Computed values

[DFT (r2SCAN)] Mn8Co15AuSn8 [F-43m, cubic]: modulus of rigidity (G) = 85 GPa, Young modulus = 217 GPa
[r2SCAN+rVV10] Zn5S3F4 [P-4m2, tetragonal]: modulus of rigidity (G) = 20 GPa, Young modulus = 56 GPa
[DFT (r2SCAN)] KCa4Fe2TiSbO11 [P21, monoclinic]: modulus of rigidity (G) = 35 GPa, Young modulus = 88 GPa
[r2SCAN+rVV10] ordered SrTe0.4S0.6 [R-3m, rhombohedral]: modulus of rigidity (G) = 30 GPa, Young modulus = 74 GPa
[r2SCAN+rVV10] K2H2C(OH)2 [P-1]: modulus of rigidity (G) = 5 GPa, Young modulus = 15 GPa
[DFT (r2SCAN)] PdSe [R-3m, rhombohedral]: modulus of rigidity (G) = 17 GPa, Young modulus = 46 GPa
[DFT (r2SCAN)] KCuS [Pnma, orthorhombic]: modulus of rigidity (G) = 5 GPa, Young modulus = 14 GPa
[DFT (r2SCAN)] RbHf2SbS6 [C2/m, monoclinic]: modulus of rigidity (G) = 16 GPa, Young modulus = 40 GPa
[DFT (r2SCAN)] V4Fe2Pt3 [I4/mmm, tetragonal]: modulus of rigidity (G) = 108 GPa, Young modulus = 281 GPa
[DFT (r2SCAN)] Li3La3W2O12 [Ia-3d]: modulus of rigidity (G) = 67 GPa, Young modulus = 171 GPa
[DFT (r2SCAN)] GaTi14Sn4RuO40 [P-1, triclinic]: modulus of rigidity (G) = 100 GPa, Young modulus = 257 GPa
[DFT (r2SCAN)] Zr3Fe3SiP2 [P-62m, hexagonal]: modulus of rigidity (G) = 101 GPa, Young modulus = 250 GPa
[DFT (r2SCAN)] CaYAlHfO6 [P-1, triclinic]: modulus of rigidity (G) = 105 GPa, Young modulus = 266 GPa
[DFT (r2SCAN)] 2H-MoSe2: modulus of rigidity (G) = 25 GPa, Young modulus = 61 GPa
[DFT (r2SCAN)] HfFe6Ge6 [Immm, orthorhombic]: modulus of rigidity (G) = 83 GPa, Young modulus = 209 GPa
[DFT (r2SCAN)] ScFe3Si2 [P6/mmm, hexagonal]: modulus of rigidity (G) = 105 GPa, Young modulus = 256 GPa
[DFT (r2SCAN)] Na5SiO3N [P21/m]: modulus of rigidity (G) = 30 GPa, Young modulus = 76 GPa
[DFT (r2SCAN)] Pb7PdCr8O32 [P1]: modulus of rigidity (G) = 17 GPa, Young modulus = 44 GPa
[DFT (r2SCAN)] Li3PtAg5Sn3 [P3m1, trigonal]: modulus of rigidity (G) = 22 GPa, Young modulus = 59 GPa
[DFT (r2SCAN)] Li3Mg2Zn7In3Se2S13 [P1]: modulus of rigidity (G) = 24 GPa, Young modulus = 64 GPa
[DFT (r2SCAN)] Na23Ag(CN2)12 [Cm, monoclinic]: modulus of rigidity (G) = 22 GPa, Young modulus = 58 GPa
[DFT (r2SCAN)] Y2ScSi2 [P4/mbm, tetragonal]: modulus of rigidity (G) = 66 GPa, Young modulus = 158 GPa
[r2SCAN+U] Li4Ni(PO4)2 [P21/c, monoclinic]: modulus of rigidity (G) = 29 GPa, Young modulus = 72 GPa
[DFT (r2SCAN)] FeCo3Al2 [P4/mmm, tetragonal]: modulus of rigidity (G) = 125 GPa, Young modulus = 307 GPa
[DFT (r2SCAN)] brownmillerite-type Sr2In2O5: modulus of rigidity (G) = 46 GPa, Young modulus = 121 GPa
[DFT (r2SCAN)] Sr2TaN3 [C2/c, monoclinic]: modulus of rigidity (G) = 41 GPa, Young modulus = 104 GPa
[DFT (r2SCAN)] GaSi2As [Pmn21]: modulus of rigidity (G) = 57 GPa, Young modulus = 139 GPa
[DFT (r2SCAN)] LiZr2Ta3N6 [P63/mcm, hexagonal]: modulus of rigidity (G) = 198 GPa, Young modulus = 481 GPa
[DFT (r2SCAN)] Ca9W2O9 [P4/nmm, tetragonal]: modulus of rigidity (G) = 86 GPa, Young modulus = 211 GPa
[DFT-PBEsol] B-Ta2O5: modulus of rigidity (G) = 72 GPa, Young modulus = 183 GPa; vs experiment: Ta2O5 (phase not stated): shear modulus = 58 GPa (effective C44 of textured sputtered film, surface acoustic waves), Young's modulus = 119 GPa (film, e-beam deposited on Co-Cr substrate)
[DFT (r2SCAN)] Pt3Au [R-3m, rhombohedral]: modulus of rigidity (G) = 49 GPa, Young modulus = 137 GPa
[r2SCAN+U+rVV10] NiV2O6 [C2/m, monoclinic]: modulus of rigidity (G) = 54 GPa, Young modulus = 139 GPa